At the rev-vdW-DF2 level, MoS2 (3 layers, stacked AbA BcB CaC) (stacking written from the bottom layer up, anion sites capitalized, field-effect doping with two symmetric gates, 300 K electronic temperature, no relaxation upon doping, top vacuum referenced to bottom vacuum, both extrapolated to the midpoint between the two surface atomic planes) (remark: the same calculation in r2SCAN+rVV10 missed its lab check) shows an electrostatic potential step Δφ at a 2D electron density of 3×10¹³ cm⁻² of -36.3 mV.
According to LDA, bilayer WSSe with the S–S interface (Se–W–S/S–W–Se) and AbA BcB stacking (stacking written from the bottom layer up, anion sites capitalized, field-effect doping with two symmetric gates, 300 K electronic temperature, no relaxation upon doping, top vacuum referenced to bottom vacuum, both extrapolated to the midpoint between the two surface atomic planes) (remark: the same calculation in r2SCAN+rVV10 missed its lab check) has an electrostatic potential step Δφ at a 2D electron density of 3×10¹³ cm⁻² of -43.3 mV.
According to r²SCAN+rVV10, WS2 (3 layers, stacked AbA BcB CaC) (stacking written from the bottom layer up, anion sites capitalized, field-effect doping with two symmetric gates, 300 K electronic temperature, no relaxation upon doping, top vacuum referenced to bottom vacuum, both extrapolated to the midpoint between the two surface atomic planes) (remark: this method missed its lab check) has an electrostatic potential step Δφ at a 2D electron density of 3×10¹³ cm⁻² of -18.4 mV.
At the rev-vdW-DF2 level, a 4-layer stack of InSe in AbbA BccB AbbA BccB stacking (stacking written from the bottom layer up, anion sites capitalized, field-effect doping with two symmetric gates, 300 K electronic temperature, no relaxation upon doping, top vacuum referenced to bottom vacuum, both extrapolated to the midpoint between the two surface atomic planes) (remark: the same calculation in r2SCAN+rVV10 missed its lab check) shows an electrostatic potential step Δφ at a 2D electron density of 3×10¹³ cm⁻² of -11.8 mV.